First-principles data

HSE06 run on vacancy of Se in free-standing monolayer PdSe2 (pentagonal) (remark: such sites, shapes and spins missed their lab check) finished: net spin moment (charge +1) = 1 μB, net spin moment (charge 0) = 0.0 μB, net spin moment (charge -1) = 1 μB, net spin moment (charge -2) = 0.0 μB
HSE06 run on B substituting for the Si atom at a dangling-bond site (three Si back bonds) near the HfO2/Si(001) interface, 0.6 Å into the silicon from its upper (001) interface with HfO2 (interface 1) (remark: one site in one model) finished: net spin moment (charge state 0) = 0.00 μB, length of the B atom's shortest bond, to Si (charge state 0) = 2.04 Å, intrinsic atomic orbital (IAO) charge of the B atom (charge state 0) = -0.43 e
HSE06 run on Ti_Mo+V_S defect complex in free-standing 2H-MoS2 single layer (remark: such sites, shapes and spins missed their lab check) finished: net spin moment (charge +1) = 1 μB, distance from the Ti atom to its nearest neighbour, S (charge +1) = 2.30 Å, Bader charge of the Ti atom (charge +1) = 1.70 e, net spin moment (charge 0) = 0.0 μB, distance from the Ti atom to its nearest neighbour, S (charge 0) = 2.28 Å, Bader charge of the Ti atom (charge 0) = 1.69 e
HSE06 run on H-decorated O vacancy near the interface of amorphous HfO2 on amorphous Al2O3, 0.1 Å from interface 1 on the amorphous Al2O3 side (remark: one site in one model) finished: net spin moment (charge state +1) = 0.00 μB, length of the H atom's shortest bond, to Hf (charge state +1) = 1.897 Å, intrinsic atomic orbital (IAO) charge of the H atom (charge state +1) = -0.33 e
HSE06 run on N-decorated O vacancy near the interface of amorphous SiO2 on amorphous InGaZnO4, 0.7 Å from interface 2 on the amorphous InGaZnO4 side (remark: one site in one model) finished: net spin moment (charge state -1) = 0.00 μB, length of the N atom's shortest bond, to Si (charge state -1) = 1.66 Å, intrinsic atomic orbital (IAO) charge of the N atom (charge state -1) = -1.29 e
HSE06 run on nitrogen substituting for oxygen together with added fluorine near the amorphous Al2O3/amorphous InGaZnO4 interface, 2.5 Å from interface 1 on the amorphous InGaZnO4 side (remark: one site in one model) finished: net spin moment (charge state +1) = 1 μB, largest Hirshfeld spin of one atom, on N (charge state +1) = 0.58 μB
HSE06 run on H-decorated O vacancy near the interface of amorphous HfO2 on amorphous In2O3, 2.0 Å from interface 1 on the amorphous HfO2 side (remark: one site in one model) finished: net spin moment (charge state +1) = 0.00 μB, length of the H atom's shortest bond, to In (charge state +1) = 1.872 Å, intrinsic atomic orbital (IAO) charge of the H atom (charge state +1) = -0.24 e
HSE06 run on substitutional Al at a Si dangling-bond site back-bonded to three N atoms near the SiO2/Si3N4 interface, 2.0 Å from interface 1 on the amorphous Si3N4 side (remark: one site in one model) finished: net spin moment (charge state -1) = 1 μB, length of the Al atom's shortest bond, to N (charge state -1) = 1.84 Å, intrinsic atomic orbital (IAO) charge of the Al atom (charge state -1) = 0.70 e, largest Hirshfeld spin of one atom, on Al (charge state -1) = 0.61 μB
HSE06 run on S-substitutional As in freestanding ML 1T-ZrS2 (remark: such sites, shapes and spins missed their lab check) finished: net spin moment (charge +2) = 1 μB, distance from the As atom to its nearest neighbour, S (charge +2) = 2.27 Å, Bader charge of the As atom (charge +2) = 0.01 e, net spin moment (charge +1) = 0.0 μB, distance from the As atom to its nearest neighbour, S (charge +1) = 2.29 Å, Bader charge of the As atom (charge +1) = -0.48 e
HSE06 run on Pb_B defect in a freestanding h-BN monolayer (remark: such sites, shapes and spins missed their lab check) finished: net spin moment (charge +1) = 2 μB, distance from the Pb atom to its nearest neighbour, N (charge +1) = 2.29 Å, Bader charge of the Pb atom (charge +1) = 1.24 e, net spin moment (charge 0) = 1 μB, distance from the Pb atom to its nearest neighbour, N (charge 0) = 2.20 Å, Bader charge of the Pb atom (charge 0) = 1.16 e
RPBE-D3(0) on r2SCAN+rVV10 geometries run on system of one Cl atom and an unsupported graphene layer with one vacant C site, at the top of the permeation barrier finished: net spin moment = 1 μB
HSE06 run on a Ga vacancy near the interface of Al2O3 on GaN(0001), 1.6 Å into the GaN from interface 2, the N face, (000-1), of GaN against Al2O3, at a site bonded to 4 N (remark: one site in one model) finished: net spin moment (charge state -3) = 0.00 μB, shortest distance across the vacancy, N-N (charge state -3) = 3.45 Å
HSE06 run on substitutional tungsten on the indium site with additional hydrogen in the vicinity of the amorphous Al2O3/bixbyite In2O3(001) interface, located in bixbyite-type In2O3 at a distance of 0.9 Å from interface 1 (remark: one site in one model) finished: net spin moment (charge state +1) = 1 μB, largest Hirshfeld spin of one atom, on W (charge state +1) = 0.78 μB
r2SCAN+rVV10 run on one helium atom on suspended monolayer 1H-MoS2 with a single top-side sulfur vacancy, in its physisorption well on the upper side finished: net spin moment = 0.00 μB
HSE06 run on H_i near the a-HfO2/a-InGaZnO4 interface, on the a-InGaZnO4 side, 5.4 Å from interface 2, bonds to O: 1 at charge +1, 1 at charge -1 (remark: one site in one model; its depth differs with its charge) finished: net spin moment (charge state +1) = 0.00 μB, length of the H atom's shortest bond, to O (charge state +1) = 1.002 Å, intrinsic atomic orbital (IAO) charge of the H atom (charge state +1) = 0.37 e
HSE06 run on H_i near the a-Al2O3/a-In3GaZn2O8 interface, 0.5 Å deep in the amorphous In3GaZn2O8 measured from interface #1, number of bonds: 1 to O for charge +1 e, 1 to Ga and 1 to Zn for charge -1 e (remark: one site in one model) finished: net spin moment (charge state 0) = 1 μB, intrinsic atomic orbital (IAO) charge of the H atom (charge state 0) = 0.06 e, largest Hirshfeld spin of one atom, on H (charge state 0) = 0.63 μB
HSE06+D3(BJ) run on an O dangling bond (backed by two Hf) with Cl in place of the O near the interface of amorphous HfO2 on monolayer WSe2, 1.1 Å into the amorphous HfO2 from interface 1 (remark: one site in one model) finished: net spin moment (charge state 0) = 0.00 μB, length of the Cl atom's shortest bond, to Hf (charge state 0) = 2.473 Å, intrinsic atomic orbital (IAO) charge of the Cl atom (charge state 0) = -0.31 e
HSE06 run on O vacancy in the vicinity of the a-Al2O3/a-ZrO2 interface, site with 2 Al and 1 Zr neighbors in amorphous Al2O3, 0.5 Å away from interface 2 (remark: one site in one model) finished: net spin moment (charge state +2) = 0.00 μB, shortest distance across the vacancy, Al-Zr (charge state +2) = 3.55 Å
HSE06 run on Si4O5N2 on (001) silicon, Si dangling bond (backed by three Si, a centre of the Pb family) with added S near the interface, in the silicon, 0.9 Å away from interface 1 (remark: one site in one model; the passivant also bonds to other atoms) finished: net spin moment (charge state 0) = 1 μB, length of the S atom's shortest bond, to Si (charge state 0) = 2.132 Å, intrinsic atomic orbital (IAO) charge of the S atom (charge state 0) = -0.35 e, largest Hirshfeld spin of one atom, on Si (charge state 0) = 0.22 μB
HSE06 run on In dangling bond (back-bonded to two P and one O) near the Al2O3/In-terminated InP(001) interface, 0.3 Å from interface 2 on the InP side, bottom cation-terminated InP(001) surface in contact with Al2O3 (remark: one site in one model) finished: net spin moment (charge state 0) = 1 μB, length of the In atom's shortest bond, to O (charge state 0) = 2.169 Å, intrinsic atomic orbital (IAO) charge of the In atom (charge state 0) = 0.55 e, largest Hirshfeld spin of one atom, on In (charge state 0) = 0.40 μB
HSE06 run on an N vacancy near the interface of SiO2 on the polar faces of GaN, 1.3 Å into the GaN from interface 1, the Ga face, (0001), of GaN against SiO2, at a site bonded to 4 Ga (remark: one site in one model; the defect moves or rebonds away from this site) finished: net spin moment (charge state +2) = 1 μB, shortest distance across the vacancy, Ga-Ga (charge state +2) = 3.21 Å, largest Hirshfeld spin of one atom, on Ga (charge state +2) = 0.54 μB
HSE06 run on near-interface O vacancy in a-Al2O3/β-Ga2O3(-201), layer: amorphous Al2O3, distance from interface 2: 2.6 Å, bonded atoms: 3 Al (remark: one site in one model) finished: net spin moment (charge state +1) = 1 μB, shortest distance across the vacancy, Al-Al (charge state +1) = 2.85 Å, largest Hirshfeld spin of one atom, on Al (charge state +1) = 0.27 μB
HSE06 run on vacant N site close to the coherent, pseudomorphic Al0.25Ga0.75N/GaN(0001) interface, 1.6 Å into the Al0.25Ga0.75N from interface 2, the N face, (000-1), of GaN against Al0.25Ga0.75N, at a site bonded to 1 Al + 3 Ga (remark: one site in one model) finished: net spin moment (charge state 0) = 1 μB, shortest distance across the vacancy, Ga-Ga (charge state 0) = 2.93 Å, largest Hirshfeld spin of one atom, on Ga (charge state 0) = 0.20 μB
HSE06 run on Sb adatom on a freestanding GaS monolayer (remark: such sites, shapes and spins missed their lab check) finished: net spin moment (charge -1) = 2 μB, distance from the Sb atom to its nearest neighbour, Ga (charge -1) = 2.63 Å, height of the Sb atom above the sheet's outer atomic plane (charge -1) = 3.35 Å, Bader charge of the Sb atom (charge -1) = -0.07 e
HSE06+D3(BJ) run on an S vacancy near the interface of amorphous HfO2 on monolayer WS2, 1.5 Å into the monolayer WS2 from interface 2, at a site bonded to 3 W (remark: one site in one model) finished: net spin moment (charge state 0) = 0.00 μB, shortest distance across the vacancy, W-W (charge state 0) = 3.03 Å
HSE06 run on V_O near the interfaces of a HfO2/SiO2 bilayer on Si(001), 0.1 Å into the amorphous HfO2 from interface 2, the first interface of SiO2 with HfO2, at a site bonded to 2 Hf + 1 Si (remark: one site in one model) finished: net spin moment (charge state -1) = 1 μB, shortest distance across the vacancy, Si-Hf (charge state -1) = 2.75 Å, largest Hirshfeld spin of one atom, on Hf (charge state -1) = 0.26 μB
HSE06 run on germanium substituting for gallium together with added hydrogen near the amorphous Al2O3/amorphous InGa3Zn2O8 interface, 2.1 Å from interface 1 on the amorphous InGa3Zn2O8 side (remark: one site in one model) finished: net spin moment (charge state +2) = 0.00 μB
HSE06 run on an O vacancy with added N near the interface of orthorhombic Hf0.5Zr0.5O2(100) on amorphous SiO2, 0.7 Å into the orthorhombic Hf0.5Zr0.5O2 from interface 1 (remark: one site in one model; its depth differs with its charge) finished: net spin moment (charge state +4) = 1 μB, length of the N atom's shortest bond, to O (charge state +4) = 1.27 Å, intrinsic atomic orbital (IAO) charge of the N atom (charge state +4) = 0.10 e, largest Hirshfeld spin of one atom, on N (charge state +4) = 0.48 μB
HSE06 run on Pd interstitial impurity inside a free-standing trigonal-prismatic (2H) WSe2 monolayer (remark: the same atoms are lower as another defect; such sites, shapes and spins missed their lab check) finished: net spin moment (charge 0) = 0.0 μB, distance from the Pd atom to its nearest neighbour, Se (charge 0) = 2.31 Å, Bader charge of the Pd atom (charge 0) = -0.19 e, net spin moment (charge -1) = 1 μB, distance from the Pd atom to its nearest neighbour, Se (charge -1) = 2.36 Å, Bader charge of the Pd atom (charge -1) = -0.24 e
HSE06 run on Si dangling bond (backed by two O and one Si) with added F near the interface of SiO2 on Si(110), 1.4 Å from interface 1 on the amorphous SiO2 side (remark: one site in one model) finished: net spin moment (charge state 0) = 0.00 μB, length of the F atom's shortest bond, to Si (charge state 0) = 1.588 Å, intrinsic atomic orbital (IAO) charge of the F atom (charge state 0) = -0.54 e
HSE06 run on substitutional Sc on the W site in freestanding 2H-WS2 monolayer (remark: may be a broken-symmetry spin state; such sites, shapes and spins missed their lab check) finished: net spin moment (charge -1) = 0.0 μB
HSE06 run on interstitial H near the interface of amorphous HfO2 on amorphous InGaZn4O7, 4.7 Å into the amorphous HfO2 from interface 1, bonded to 1 O at charge +1, bonded to 3 Hf at charge -1 (remark: one site in one model) finished: net spin moment (charge state 0) = 1 μB, length of the H atom's shortest bond, to Hf (charge state 0) = 2.25 Å, intrinsic atomic orbital (IAO) charge of the H atom (charge state 0) = -0.02 e, largest Hirshfeld spin of one atom, on H (charge state 0) = 0.28 μB